{"compound": "rhombohedral La₃AcTi₄O₁₄", "space_group": "#166", "method": "r2SCAN+U", "shear modulus [GPa]": 92, "Young's modulus [GPa]": 237}
{"compound": "tetragonal YSn₂O₃Cl", "space_group": "#129", "method": "r2SCAN+rVV10", "shear modulus [GPa]": 35, "Young's modulus [GPa]": 85}
{"compound": "tetragonal ordered CsGa₀.₅Al₀.₅Te₂", "space_group": "#121", "method": "r2SCAN+rVV10", "shear modulus [GPa]": 13, "Young's modulus [GPa]": 31}
{"compound": "tetragonal Rh₂TiSn", "space_group": "#139", "method": "r²SCAN", "shear modulus [GPa]": 77, "Young's modulus [GPa]": 206}
{"compound": "trigonal NaYMgGe₂Se₆", "space_group": "#149", "method": "r2SCAN+rVV10", "shear modulus [GPa]": 16, "Young's modulus [GPa]": 41}
{"compound": "tetragonal Zn₂AsI", "space_group": "#122", "method": "r2SCAN+rVV10", "shear modulus [GPa]": 19, "Young's modulus [GPa]": 50}
{"compound": "NbCo5", "space_group": "P4/mmm", "method": "r²SCAN", "shear modulus [GPa]": 107, "Young's modulus [GPa]": 276}
{"compound": "monoclinic SiTeS", "space_group": "#14", "method": "r2SCAN+rVV10", "shear modulus [GPa]": 7, "Young's modulus [GPa]": 18}
{"compound": "orthorhombic BiSbTeS₂", "space_group": "#62", "method": "r2SCAN+D4", "shear modulus [GPa]": 16, "Young's modulus [GPa]": 40}
{"compound": "monoclinic Cs₁₀Si₄Te₂Se", "space_group": "#8", "method": "r2SCAN+rVV10", "shear modulus [GPa]": 6, "Young's modulus [GPa]": 15}
{"compound": "orthorhombic SrTeSe₃", "space_group": "#62", "method": "r2SCAN+rVV10", "shear modulus [GPa]": 26, "Young's modulus [GPa]": 66}
{"compound": "Pb3TiO5", "space_group": "P21", "method": "r²SCAN", "shear modulus [GPa]": 22, "Young's modulus [GPa]": 52}